{"compound": "amorphous SiO₂ with 4.1×10¹⁴ OH/cm²", "system": "reaction [CH3O3S]* + HfCp(NMe2)3 → NMe2* + [CH3O3S]Hf(C5H5)(NMe2)2 (HfCp(NMe2)3 = (cyclopentadienyl)tris(dimethylamido)hafnium) at a full inhibitor layer of methanesulfonic acid (bound by MeSO3H + OH* → CH3SO3* + H2O; 3.4 per nm²), less one molecule per cell,, 1.45 nm² supercell, gas pressure 10 Pa", "method": "transition-state theory on ωB97M-V//r2SCAN+rVV10", "remark": "not checked against measurements; one patch of a glass that a learned potential made; the slab has a lower form; with estimated vibrations", "log10 of the rate constant from the adsorbed state in s⁻¹ at 250 °C": 4.0}